First-principles data

r2SCAN+U gives Mn2GeO4 [Pbam] a vibrational Helmholtz free energy at 50 K of 65 meV/atom, a vibrational Helmholtz free energy at 100 K of 64 meV/atom, a vibrational Helmholtz free energy at 200 K of 56 meV/atom, a vibrational Helmholtz free energy at 298 K of 41 meV/atom, a vibrational Helmholtz free energy at 600 K of -42 meV/atom and a vibrational Helmholtz free energy at 1000 K of -208 meV/atom.